First-principles data

Crystal; Symmetry; Method; Remark; Energy of mixing from SrS and BaS in the Fm-3m structure [meV/atom]
ordered Ba0.75Sr0.25S; Pm-3m, #221; GGA-PBEsol; doubtful: it includes the strain energy of another functional's geometry; 23.39